With r²SCAN+rVV10, we obtain for Li2TiCl6 in R-3 a volume of 20.9 Å³ per atom.
Calculations on BiSrBaSbO6 in F-43m with r²SCAN yield an energy of formation of -2.18 eV per atom.
With HSE, we obtain for Na3BP2 in C2/c a calculated least direct gap of 2.58 eV.
Calculations on Be5NiN3 in P-6m2 with r²SCAN yield a net moment of 0.00 μB per atom.
With r²SCAN+U, we obtain for Cr5Mn2O12 in Cc a volume of 9.9 Å³ per atom.
Calculations on Pb4Fe5O11 in I-4 with r²SCAN+U yield a largest atomic moment of 3.68 μB, a magnetisation of 0.00 T and a lead of parallel spins over the best other order of -174 meV per magnetic atom.
Calculations on Sn2OS in Pmc2_1 with optB86b-vdW yield a volume of 22.8 Å³ per atom.
Calculations on Ba2SnBr3Cl3 in Pnma with HSEsol yield a volume of 29.3 Å³ per atom.
Calculations on HgTlSi5As3 in P3m1 with r²SCAN+rVV10 yield an energy of formation of 0.04 eV per atom.
With r²SCAN+rVV10, we obtain for BiLa3Se3 in Cc an energy of formation of -2.04 eV per atom.
Calculations on TiO in Pm-3m with r²SCAN+U yield a largest atomic moment of 0.59 μB, a magnetisation of 0.10 T, a size of the spin polarisation at Fermi level of 1 % and a lead of parallel spins over the best other order of -5 meV per magnetic atom.
With r²SCAN, we obtain for Fe2NiO4 in Imma a volume of 10.3 Å³ per atom.